Computed values

* ZrPd₆Pt₂ (space group Immm): PET-OMat-S (machine-learned potential) formation enthalpy -0.47 eV atom⁻¹
* Zn₂SbBr (space group I-42d): r2SCAN+rVV10 formation enthalpy -0.40 eV atom⁻¹
* Ti₃Ru₄Al (space group R-3m): PET-MAD-S 1.6 (machine-learned potential) formation enthalpy -0.89 eV atom⁻¹
* Hf2Ta3WC6 (space group P-3m1): DFT-r2SCAN formation enthalpy -0.74 eV atom⁻¹
* dolomite-type SrMgC₂O₆: DFT-PBEsol formation enthalpy -2.24 eV atom⁻¹
* K3SbTe4 (space group I-43m): PET-OMat-S (machine-learned potential) formation enthalpy -0.67 eV atom⁻¹
* La₂YLuO₆ (space group P-6m2): DFT-r2SCAN formation enthalpy -3.50 eV atom⁻¹
* TiPt (space group Cmcm): OFR2 (remark: doubtful: it includes the strain energy of another functional's geometry) formation enthalpy -0.95 eV atom⁻¹
* zircon-type YVO₄: SOGGA formation enthalpy -3.06 eV atom⁻¹
* ordered ZnTe₀.₂₅Se₀.₇₅ (space group Cm): MACE-MPA-0 (machine-learned potential) formation enthalpy -0.55 eV atom⁻¹
* CsVTe₂ (space group C2/c): PET-OMat-S (machine-learned potential) formation enthalpy -0.63 eV atom⁻¹
* SrPtO3 (space group P63mc): TPSS formation enthalpy -1.51 eV atom⁻¹
* Ta₂TiMo₃ (space group P4/mmm): LAK formation enthalpy -0.10 eV atom⁻¹
* β-TaNO (space group P2₁/c): SevenNet-0 (machine-learned potential) formation enthalpy -1.97 eV atom⁻¹
* Zn₃SSe₂ (space group P31m): DFT-HSE06 formation enthalpy -0.90 eV atom⁻¹
* Cd₆SSe₂Te₃ (space group Pm): MACE-MPA-0 (machine-learned potential) formation enthalpy -0.55 eV atom⁻¹
* LiBaAlBi2 (space group I-4m2): r2SCAN+D3(BJ) (remark: doubtful: it includes the strain energy of another functional's geometry) formation enthalpy -0.66 eV atom⁻¹
* SrCaTe6 (space group P-4): DFT-PBEsol formation enthalpy -0.76 eV atom⁻¹
* PdSnS4 (space group C2/m): r2SCAN+D3(BJ) formation enthalpy -0.47 eV atom⁻¹
* TiCoBi (space group F-43m): DFT-PBEsol formation enthalpy -0.36 eV atom⁻¹
* ZnAg₃ (space group Pm-3m): DFT-HSE06 formation enthalpy -0.03 eV atom⁻¹
* CaNi₂InZn₂ (space group P-3m1): DFT-PBEsol formation enthalpy -0.19 eV atom⁻¹
* Fr₄AgBr₃ (space group Cmmm): MS0 formation enthalpy -1.40 eV atom⁻¹
* Na2YAuI5Br (space group P1): PET-OMat-S (machine-learned potential) formation enthalpy -1.25 eV atom⁻¹